| compound | symmetry | case | method | remark | result | observed |
|---|---|---|---|---|---|---|
| Co3Pd2Pt | - | (100) thin film, about 11 Å thick, orientation given in the ordered crystal's axes, with iridium in place of the outermost palladium | HISS | - | net magnetic moment 1.36 μB per atom | - |
| NbCo2 | P63/mmc | (10-10) surface, 8.2 Å film | DFT (r2SCAN) | - | calculated band gap 0.00 eV | bulk NbCo2 (MgCu2 type, Fd-3m): band gap = 0 eV (a metal, no gap) |
| IrRu3 | Imm2 | - | DFT (PBEsol) | - | formation energy -0.04 eV per atom | - |
| Sr2PbO4-type cadmium stannate | - | C(O) (5-fold site), sublattice concentration 1/16 | DFT (PBEsol) | - | substitution energy 7.39 eV | - |
| Cs2BaZnCdS4 | Cm | - | DFT (r2SCAN) | - | energy of mixing from Cs2BaZn2S4 and Cs2BaCd2S4 in the C2/m structure 10.18 meV/atom | - |
| gamma-titanium aluminide | - | Ba(Ti), sublattice concentration 1/16 | SevenNet-0 (machine-learned potential) | - | substitution energy 3.72 eV | - |
| PdCu2In | P4/mmm | Fe substituting for Cu, 1 in 16 | hybrid DFT (HSE06) | - | substitution energy 0.39 eV | - |
| Mg2CdHg5S8 | I-42m | - | hybrid DFT (HSE06) | doubtful: two programs disagree under PBEsol | volume 25.1 Å³ per atom | - |
| Ca4ClIN2 | R-3m | - | PET-OMAD-S (machine-learned potential) | - | bulk modulus 57 GPa | - |
| zinc sulfide (ZnS) | Cm | Re(Zn) (site 3 of 5), sublattice concentration 1/15 | DFT-LDA | doubtful: the moment doesn't fit the electron count, so bands are partly filled on this k-mesh | net spin moment of the cell 0.607 μB; largest spin moment on one atom 0.329 μB | - |
| BiGeScTe4 | R3m | 2D form, layer count 2 | vdW-DF2 | doubtful | work function 5.91 eV | - |
| PbS5Sn4 | I4 | (100) slab, 4.6 Å thick film | hybrid DFT (HSE06) | - | electron affinity 3.82 eV | - |
| CdFr2Se2 | Ibam | Hg(Cd), sublattice concentration 1/6 | DFT (r2SCAN) | - | calculated widest gap near the Fermi level 1.941 eV; calculated gap between filled and empty levels 1.941 eV | - |
| CdNa2STe | P3m1 | N(S), 25% N-doped | LMBJ | - | net spin moment of the cell 1 μB; largest spin moment on one atom 0.589 μB | - |
| CoMo2Ni2Si4 | P-3m1 | (11-20) slab, 7.5 Å thick film | DFT (r2SCAN) | - | density of states within about 0.2 eV of the Fermi level 0.864 states/eV per atom | - |
| CoNiO6Y2 | R-3 | Zn(Ni), sublattice concentration 1/4 | r2SCAN+rVV10 | - | substitution energy -0.41 eV | - |
| AgAu3C8K4 | Fmmm | - | DFT (PBEsol) | - | formation energy 0.33 eV per atom | - |
| MoNiP | Pnma | - | hybrid DFT (HSE06) | - | calculated band gap 0.00 eV | MoNiP (Fe2P type, P-62m): band gap = 0 eV (a metal, no gap) |
| β-C2CuRb | - | (110) slab, 6.3 Å thick film | hybrid DFT (HSE06) | - | ionization potential 5.29 eV | - |
| Ga2NP | P-4m2 | - | hybrid DFT (HSE06) | - | calculated widest gap near the Fermi level 1.476 eV; calculated gap between filled and empty levels 1.476 eV | - |
| AlAuPd2 | P4/mmm | Li(Pd), sublattice concentration 1/16 | DFT (PBEsol) | - | density of states within about 0.4 eV of the Fermi level 0.326 states/eV per atom | - |
| Mo2Ta3W | P4/mmm | - | PBEsol+DMFT | - | largest lasting moment of a d shell in the paramagnet 0.052 μB; largest instantaneous moment of a d shell 1.728 μB; mass enhancement of the quasiparticles 1.040 | - |
| AlNOZn | Pca21 | - | r2SCAN+D3(BJ)-ATM | - | calculated smallest direct gap 2.776 eV | - |
| AlAsZr4 | P4/mcc | neutral N(i), supercell of 24 atoms | revTPSS | - | density of states within about 0.4 eV of the Fermi level 0.683 states/eV per atom | - |